Calculated properties

We ran r2SCAN on a Pt-for-Ni substitution (Pt_Ni) in marcasite-type nickel diselenide (1/8 substitution) and found that its average DOS within approximately ±0.4 eV of the Fermi level is 0.641 states/eV per atom.

When a neutral vacancy on the La sublattice (V_La) in CsCl-type LaIn (32-site supercell) is calculated with r²SCAN+rVV10, the average DOS within approximately ±0.4 eV of the Fermi level is 0.667 states/eV per atom.

We ran r2SCAN on an In-for-Ge substitution (In_Ge) (4-fold site) in Sr2ScIr4Ge3 (P-4m2, no. 115) (1/12 substitution) and found that its average DOS within approximately ±0.4 eV of the Fermi level is 0.359 states/eV per atom.

We ran r2SCAN on a W-for-Mo substitution (W_Mo) in TiMoN (P4/nmm, no. 129) (1/8 substitution) and found that its average DOS within approximately ±0.4 eV of the Fermi level is 0.540 states/eV per atom.

We ran GAM on Au substituting for Ni (next to 2 Cr, 2 Fe and 8 Ni) in CrFeNi6 (P4/mmm) (1 in 24) and found that its average DOS within approximately ±0.4 eV of the Fermi level is 1.117 states/eV per atom, its spin polarization around the Fermi energy is 1.79 %, its total magnetic moment per cell is 35.02 μB and its maximum spin magnetic moment on a single atom is 3.112 μB.

When α-titanium(II) oxide (C2/m, no. 12) is calculated with vdW-DF (remark: doubtful: the average over energy may be far from the value at the Fermi level itself, and can even change the other way), the average DOS within approximately ±0.4 eV of the Fermi level is 0.441 states/eV per atom.

We ran SG4 on Fe substituting for Ru in WMoRu3Co3 (P-6m2) (1 in 9) and found that its average DOS within approximately ±0.4 eV of the Fermi level is 0.985 states/eV per atom.

We ran PBEsol on LaAgIn5 (P4/mmm, no. 123) and found that its average DOS within approximately ±0.4 eV of the Fermi level is 0.449 states/eV per atom.

When Pd3Pt2NiGe3 (Pm) is calculated with HISS, the average DOS within approximately ±0.4 eV of the Fermi level is 0.174 states/eV per atom.

When Mg4CoRh3Si2 (Amm2) is calculated with vdW-DF-cx, the average DOS within approximately ±0.4 eV of the Fermi level is 0.460 states/eV per atom.

We ran r²SCAN+SOC on an Al-for-Ga substitution (Al_Ga) in Ir2Ni5Ga (Fmmm, no. 69) (1/4 substitution) and found that its average DOS within approximately ±0.4 eV of the Fermi level is 1.236 states/eV per atom.

We ran optB88-vdW on Ge2Te (P21/m, no. 11) and found that its average DOS within approximately ±0.4 eV of the Fermi level is 0.202 states/eV per atom.